DFT results

r²SCAN+D3(BJ) run on Hf2TiGeO8 (Pmmm, orthorhombic), Va_Hf⁰ (site 1 of 2), 36-atom cell, chemical potentials of the pure elements finished: formation enthalpy = 17.25 eV